First-principles data

SiH₂Cl₂_ads → SiH₂Cl_ads + Cl_ads on silicon-terminated CoSi₂(111) / rev-vdW-DF2 (remark: this method missed its lab check) / forward barrier E_a,fwd, referenced to the adsorbed reactant 0.79 eV / transition-state energy relative to the gas-phase reactant 0.44 eV
NH₂/NH-terminated amorphous Si₃N₄ (4.3 NH₂/nm², 4.3 NH/nm²), reaction MoCl5 → MoCl5* (in which the surface's Si-N bond parts), 1.16 nm² surface unit cell / optB88-vdW//r2SCAN+rVV10 (remark: r2SCAN+rVV10 missed its lab check on barriers; includes a surface proton's move; its edge-sharing tetrahedra may be unusually reactive; one patch of a glass that a learned potential made; the slab has a lower form) / barrier height measured from the adsorbed state 1.38 eV
the reaction HN(CH3)2* → N(CH3)2* + H* on Al-terminated RuAl(100) / RPBE//rev-vdW-DF2 (remark: not checked against measurements) / Δ_rE for separately adsorbed species -0.08 eV
O(ads) on bare Ru(101̄0), atomic adsorption, coverage of 1.09 nm⁻² / RPBE / shortest bond length between an O atom of the adsorbate and an Ru atom of the surface 2.03 Å
dissociative electron capture by gaseous Zn(CF₃)₂ to form the Zn(CF₃)⁻ anion and neutral CF₃ / r2SCAN-D4//ωB97X-D3(BJ) (remark: not checked against measurements) / thermochemical threshold at 0 K 1.19 eV
Ti on W's site beside O on Se's site in free-standing monolayer 2H-WSe2 / r2SCAN+rVV10 / lowest-energy charge state for a mid-gap Fermi level -1 e
Zn+Hf co-substituted rocksalt GaN (cation-site fractions: 25% Zn, 25% Hf), zero external stress, random alloy modelled by one Ga₂₄Zn₁₂Hf₁₂N₄₈ SQS / r2SCAN+rVV10 / Ga effective coordination number 5.7 / d_mean(Ga), bond length 2.122 Å / Hf effective coordination number 5.9 / d_mean(Hf), bond length 2.177 Å / Zn effective coordination number 5.7 / d_mean(Zn), bond length 2.214 Å
aluminum arsenide (#216), intrinsic stacking fault (ISF) on (111), normal strain of +3% across the plane (positive = tensile), σ_⊥ held at the resulting value and its work included / r2SCAN meta-GGA / normal displacement across the fault (positive for expansion) 0.018 Å / electron potential-energy step across the fault, towards the cation face 0.036 eV
clean tungsten (110) surface, reaction HfCp2Cl2 → HfC10H8Cl* + H* + H* + Cl* (in which further bonds part too; HfCp2Cl2 = dichlorobis(cyclopentadienyl)hafnium), supercell area 1.13 nm², p_gas = 10 Pa / transition-state theory on r2SCAN+rVV10 (remark: this method missed its lab check on sticking probabilities; other bonds change too; the adsorbed molecule has a nearly broken bond; the saddle covers only part of the step; the saddle may be that of another motion; with estimated vibrations) / base-10 logarithm of the per-site net rate in s⁻¹ at 150 °C, assuming no competing reactions 4.1 / base-10 logarithm of the per-site net rate in s⁻¹ at 250 °C, assuming no competing reactions 4.1 / base-10 logarithm of the per-site net rate in s⁻¹ at 350 °C, assuming no competing reactions 4.0 / base-10 logarithm of the per-site net rate in s⁻¹ at 450 °C, assuming no competing reactions 4.0
hafnium oxide (#29), oxygen-site carbon, charge +1, spin 1/2, on the O site with 4 Hf at a mean 2.18 Å, about C1 symmetry, nucleus: Hf with 6 O at 2.05 to 2.25 Å and 1 C at 2.36 Å, 2.36 Å from the atom with the most spin / r2SCAN on HSE06 geometries (remark: the electron may be partly the host's own) / spin density integrated over the atom's Voronoi cell 0.053 electrons
face-centered cubic rhodium, V_Rh-mediated Re_Rh diffusion, path: the lowest for long-range travel / r2SCAN meta-GGA (remark: a rival form or path lies close; the same calculation in PBEsol missed its lab check) / lowest eigenvalue of the saddle-point elastic dipole tensor relative to the orientation-averaged ground state (positive for lattice expansion) -1.0 eV / intermediate principal component of the activation elastic dipole, saddle point minus orientation-averaged ground state (positive if it expands the crystal) 3.8 eV / largest eigenvalue of ΔP_ij = P_ij(saddle) − ⟨P_ij(ground state)⟩ averaged over orientations (positive for lattice expansion) 13.7 eV
ZrO₂:Ti (Pca2₁, Ti on 6.25% of cation sites), (111) layer strained biaxially by -1%, random alloy modelled by a single Zr₃₀Ti₂O₆₄ SQS, no domain walls, long axis as 1 and polarization direction as 3, fluorite taken as the nonpolar reference / DFT (PBEsol) (remark: not checked against measurements) / C11 370 GPa / C22 373 GPa / C33 357 GPa / C23 123 GPa / C13 111 GPa / C12 148 GPa
gaseous IrO2I⁺, cation of: iododioxoiridium / ωB97M-V//ωB97X-D3(BJ) / lowest-energy spin multiplicity 2
In-Ga-Zn oxide (amorphous, 2:1:1 metal atomic ratio), O atom (bonded to 3 In and 1 Ga; 3.67 Å from the defect) at interstitial H (charge -1; as H on metal; nearest metals In at 1.8 Å, In at 1.9 Å, Ga at 2.8 Å, In at 3.4 Å and Ga at 3.5 Å) / LAK on r2SCAN geometries (remark: such values missed their lab check; a learned potential made the glass; usually not the lowest form at this charge) / C_Q(¹⁷O) -3.47 MHz
α-PbO₂-type (TiO₂)_8 cell with Zn occupying 1 and Sb occupying 2 of the Ti positions, lowest-energy configuration found, zero stress, space group C2 / HSE06 on r2SCAN+rVV10 geometries (remark: not checked against measurements; the α-PbO2-type cell's phonons weren't tested) / computed band gap E_g 3.97 eV
wurtzite AlN (P63mc), B on Al's site next to interstitial H, in its lowest form at each charge / DD-r2SCAN (remark: not checked against measurements) / ΔV_rel (q = +1, E_F = E_V) -3.1 Å^3 / defect relaxation volume in charge state +1 at E_F = E_CBM 3.9 Å^3 / ∂E^f/∂ε_biax, (001) plane, tensile ε > 0, q = +1, E_F = VBM 123 meV/% / rate of change of the formation energy with uniaxial-stress tensile strain along [100], q = +1, Fermi energy at the valence band edge, lowest value over orientations 1 meV/% / max ∂E_form/∂ε for [100] uniaxial stress, tension positive, maximum taken over orientations, charge state q = +1, ε_F = VBM 130 meV/%
gas-phase protolysis Ir(acac)3 + HCl → Ir(acac)2Cl + Hacac, Hacac: acetylacetone (enol), acac: acetylacetonate / r2SCAN-D4//ωB97X-D3(BJ) (remark: the same calculation in ωB97M-V missed its lab check on transition metals' reaction enthalpies) / H(products) − H(reactants) at 298 K 109.9 kJ mol⁻¹
zinc-blende ZnS(110), with one H2S for each top Zn, a third of them split into SH and H, surface Zn atom (bonded to 4 S; 3.9 Å below the surface's top heavy atom; one of 3 alike) / PBEsol ΔSCF on r2SCAN+rVV10 geometries (remark: its lab check passed, but had no case like this; the surface is metastable, as it has a lower form) / ΔE_B(Zn 2p3/2) relative to the substrate line -0.06 eV
gaseous BiI2, name: bismuth diiodide / ωB97M-V without VV10//ωB97X-D3(BJ) / dipole moment 2.63 D
clean (110) surface of molybdenum, one impact of a neutral 5 eV Cl atom, 0° off normal, aimed 0.1 Å from the uppermost Mo, initial line of flight 0.10 Å from top Mo and 1.47 Å from Mo at depth 2.1 Å, T_sub = 0 K, at the time step with the largest force on the projectile / RPBE on r2SCAN geometries (remark: not checked against measurements; one trajectory, not a mean) / E_pot relative to the resting slab plus the isolated projectile 4.01 eV
In-Ga-Zn oxide (amorphous, 4:2:3 metal atomic ratio), Ga atom (bonded to 4 O; 3.75 Å from the defect) at an O vacancy holding one H (charge -1; as H on metal; the missing O was bonded to 2 In and 2 Zn; nearest metals In at 2.1 Å, Zn at 2.2 Å, Zn at 2.3 Å, In at 2.4 Å and In at 2.8 Å) / LAK on r2SCAN geometries (remark: such values missed their lab check; a learned potential made the glass; it may ionize in a larger cell; metals trap two of the electrons, and in HSE06 such forms are almost never as stable as charge +1) / gallium-71 quadrupolar coupling C_Q -18.9 MHz
amorphous ternary oxide containing indium and gallium in a mole ratio of 2 to 1, O atom (bonded to 2 In and 2 Ga; 3.32 Å from the defect) at an O vacancy holding two H (charge 0; as two H on metals; the missing O was bonded to 3 In and 1 Ga; nearest metals Ga at 1.9 Å, In at 2.2 Å, In at 2.3 Å, In at 2.5 Å and In at 3.4 Å) / r2SCAN meta-GGA (remark: not checked against measurements; a learned potential made the glass; with the core hole its sign may differ) / initial-state O 1s core-level shift (CLS) from the mean O binding energy in the defect-free film 0.51 eV / change in the atom's initial-state O 1s binding energy on introducing the defect 0.02 eV
Cu-for-In substitution with H introduced near the bixbyite In₂O₃(001)/amorphous Al₂O₃ heterointerface, 3.7 Å deep in bixbyite-phase In₂O₃, relative to interface 1 / HSE06 hybrid DFT (remark: one site in one model) / M_tot (spin) for charge state -1 0.00 μ_B
Sr + Hf system (two neutral atoms in free space), lowest-lying state found, measured from the free-atom dissociation limit / scalar-relativistic CCSD(T) (remark: not checked against measurements) / V(r = 1 Å) 225.1 eV